When an O atom (bonded to 2 Ga and 1 Zn; 2.92 Å from the defect) at an O vacancy (charge 0; the missing O was bonded to 3 Ga; nearest metals Ga at 1.5 Å, Ga at 1.9 Å, Ga at 2.1 Å, Zn at 3.2 Å and Zn at 3.6 Å) in non-crystalline Ga-Zn oxide of metal composition Ga:Zn = 1:1 is calculated with HSE06 on r2SCAN geometries (remark: such values missed their lab check; a learned potential made the glass; includes a lasting rearrangement of the glass), the electric quadrupole coupling constant C_Q of the O-17 nucleus is 5.46 MHz.
When an O atom (bonded to 4 In at 2.07 to 2.23 Å) in non-crystalline In-Zn oxide of metal composition In:Zn = 5:1 (defect-free, melt-quenched sample 4) is calculated with LAK on r2SCAN geometries (remark: such values missed their lab check; a learned potential made the glass), the electric quadrupole coupling constant C_Q of the O-17 nucleus is -2.81 MHz.
We ran r2SCAN with semicore states on an O atom (bonded to 3 In and 1 Zn at 2.03 to 2.21 Å) in amorphous In-Zn oxide (In:Zn = 2:1) (defect-free, quenched sample 3) (remark: such values missed their lab check; a learned potential made the glass) and found that its electric quadrupole coupling constant C_Q of the O-17 nucleus is -2.35 MHz.
We ran HSE06 on r2SCAN geometries on an O atom (bonded to 3 In and 1 Zn; 3.48 Å from the defect) at interstitial H (charge -1; as a hydroxyl; nearest metals In at 2.5 Å, In at 2.5 Å, In at 2.7 Å, Zn at 2.8 Å and In at 2.9 Å) in non-crystalline In-Zn oxide of metal composition In:Zn = 1:1 (remark: such values missed their lab check; a learned potential made the glass; it may ionize in a larger cell; metals trap two of the electrons, and in HSE06 such forms are almost never as stable as charge +1) and found that its electric quadrupole coupling constant C_Q of the O-17 nucleus is -1.90 MHz.
When an O atom (bonded to 1 Ga and 2 Zn; 3.36 Å from the defect) at an O vacancy (charge +2; the missing O was bonded to 1 Ga and 3 Zn; nearest metals Ga at 2.1 Å, Zn at 2.3 Å, Zn at 2.4 Å, Zn at 2.5 Å and Zn at 3.2 Å) in non-crystalline Ga-Zn oxide of metal composition Ga:Zn = 1:2 is calculated with LAK on r2SCAN geometries (remark: such values missed their lab check; a learned potential made the glass), the electric quadrupole coupling constant C_Q of the O-17 nucleus is 4.35 MHz.
We ran HSE06 on r2SCAN geometries on an O atom (neighbours Ga at 1.88 Å (which has 4 O), Ga at 2.01 Å (5 O), In at 2.13 Å (5 O), In at 2.48 Å (5 O); 3.34 Å from the defect) at an O vacancy holding one H (charge +1; as H on metal; the missing O was bonded to 1 In, 1 Ga and 2 Zn; nearest metals In at 2.0 Å, Zn at 2.1 Å, Zn at 2.3 Å, Ga at 2.5 Å and In at 3.6 Å) in amorphous InGaZnO_x (In/Ga/Zn molar ratio 3/2/1) (remark: such values missed their lab check; a learned potential made the glass; includes a lasting rearrangement of the glass) and found that its electric quadrupole coupling constant C_Q of the O-17 nucleus is 3.15 MHz and its asymmetry parameter of the nuclear quadrupole interaction is 0.79.
When an O atom (bonded to 1 In, 1 Ga and 2 Zn; 3.86 Å from the defect) at interstitial H (charge -1; as a hydroxyl; nearest metals Ga at 2.3 Å, Ga at 2.4 Å, In at 2.8 Å, In at 2.8 Å and Zn at 2.9 Å) in amorphous InGaZnO_x (In/Ga/Zn molar ratio 1/1/2) is calculated with DFT-r2SCAN (remark: such values missed their lab check; a learned potential made the glass; it may ionize in a larger cell; metals trap two of the electrons, and in HSE06 such forms are almost never as stable as charge +1; includes a lasting rearrangement of the glass), the electric quadrupole coupling constant C_Q of the O-17 nucleus is 2.98 MHz and the asymmetry parameter of the nuclear quadrupole interaction is 0.77.
We ran HSE06 on r2SCAN geometries on an O atom (bonded to 3 Ga and 1 Zn; 3.76 Å from the defect) at interstitial H (charge -1; as a hydroxyl; nearest metals Zn at 2.2 Å, Ga at 2.2 Å, In at 2.7 Å, Zn at 2.8 Å and Ga at 3.1 Å) in amorphous In-Ga-Zn oxide (In:Ga:Zn = 1:2:1) (remark: such values missed their lab check; a learned potential made the glass; metals trap two of the electrons, and in HSE06 such forms are almost never as stable as charge +1) and found that its electric quadrupole coupling constant C_Q of the O-17 nucleus is 3.60 MHz.
We ran LAK on r2SCAN geometries on an O atom (of a hydroxyl; neighbours Zn at 1.99 Å (which has 4 O), Zn at 1.99 Å (3 O), Zn at 2.25 Å (4 O); H at 0.993 Å; 0.99 Å from the defect) at an O vacancy holding two H (charge +2; as one H on metal and a hydroxyl; the missing O was bonded to 4 Zn; nearest metals Zn at 1.9 Å, Zn at 1.9 Å, Zn at 2.1 Å, Zn at 3.2 Å and Zn at 3.4 Å) in non-crystalline In-Zn oxide of metal composition In:Zn = 1:3 (remark: such values missed their lab check; a learned potential made the glass; the sign means little, as η is near 1) and found that its electric quadrupole coupling constant C_Q of the O-17 nucleus is -4.76 MHz and its asymmetry parameter of the nuclear quadrupole interaction is 0.81.
When an O atom (bonded to 1 In and 3 Ga; to 2 In and 2 Ga without the defect; 2.50 Å from the defect) at an O vacancy (charge +2; the missing O was bonded to 1 In and 2 Ga; nearest metals In at 2.3 Å, Ga at 2.5 Å, Ga at 2.9 Å, Ga at 3.1 Å and Ga at 3.3 Å) in amorphous In-Ga oxide (In:Ga = 1:5) is calculated with LAK on r2SCAN geometries (remark: such values missed their lab check; a learned potential made the glass; includes a lasting rearrangement of the glass), the electric quadrupole coupling constant C_Q of the O-17 nucleus is 1.89 MHz.
When an O atom (bonded to 4 Zn; 3.77 Å from the defect) at interstitial H (charge -1; as a hydroxyl; nearest metals Zn at 2.4 Å, Zn at 2.4 Å, In at 2.6 Å, Zn at 2.7 Å and In at 2.9 Å) in amorphous In-Zn oxide (In:Zn = 1:5) is calculated with DFT-r2SCAN (remark: such values missed their lab check; a learned potential made the glass; it may ionize in a larger cell; metals trap two of the electrons, and in HSE06 such forms are almost never as stable as charge +1), the electric quadrupole coupling constant C_Q of the O-17 nucleus is 1.24 MHz and the asymmetry parameter of the nuclear quadrupole interaction is 0.63.
When an O atom (bonded to 2 Ga and 1 Zn at 1.83 to 1.98 Å) in amorphous InGaZnO_x (In/Ga/Zn molar ratio 1/4/1) (defect-free, melt-quenched sample 6) is calculated with LAK on r2SCAN geometries (remark: such values missed their lab check; a learned potential made the glass), the electric quadrupole coupling constant C_Q of the O-17 nucleus is 5.42 MHz.
We ran LAK on r2SCAN geometries on an O atom (bonded to 2 In and 2 Zn; 2.95 Å from the defect) at interstitial H (charge -1; as H on metal; nearest metals Zn at 1.6 Å, In at 2.2 Å, Zn at 2.4 Å, Zn at 3.1 Å and In at 3.3 Å) in non-crystalline In-Zn oxide of metal composition In:Zn = 1:2 (remark: such values missed their lab check; a learned potential made the glass; usually not the lowest form at this charge) and found that its electric quadrupole coupling constant C_Q of the O-17 nucleus is -2.44 MHz.
We ran LAK on r2SCAN geometries on an O atom (bonded to 1 In, 1 Ga and 2 Zn; 2.75 Å from the defect) at interstitial H (charge +1; as a hydroxyl; nearest metals Zn at 2.3 Å, Zn at 2.5 Å, Ga at 2.7 Å, Ga at 3.0 Å and In at 3.0 Å) in InGaZnO4 quenched into the amorphous state at 270 K ps⁻¹ (remark: such values missed their lab check; a learned potential made the glass) and found that its electric quadrupole coupling constant C_Q of the O-17 nucleus is -3.05 MHz.
We ran DFT-r2SCAN on an O atom (bonded to 3 In and 1 Ga; 3.71 Å from the defect) at an O vacancy holding one H (charge -1; as H on metal; the missing O was bonded to 2 In and 1 Ga; nearest metals In at 1.6 Å, Ga at 1.8 Å, In at 2.2 Å, In at 3.5 Å and In at 3.5 Å) in non-crystalline In-Ga oxide of metal composition In:Ga = 2:1 (remark: such values missed their lab check; a learned potential made the glass; it may ionize in a larger cell; metals trap two of the electrons, and in HSE06 such forms are almost never as stable as charge +1) and found that its electric quadrupole coupling constant C_Q of the O-17 nucleus is 1.90 MHz and its asymmetry parameter of the nuclear quadrupole interaction is 0.07.
When an O atom (bonded to 3 Ga; 2.21 Å from the defect) at interstitial H (charge -1; as a hydroxyl; nearest metals Ga at 2.4 Å, Ga at 2.6 Å, Ga at 2.8 Å, Ga at 2.8 Å and Ga at 2.9 Å) in Ga2O3 (amorphous) is calculated with LAK on r2SCAN geometries (remark: such values missed their lab check; a learned potential made the glass; metals trap two of the electrons), the electric quadrupole coupling constant C_Q of the O-17 nucleus is 4.44 MHz.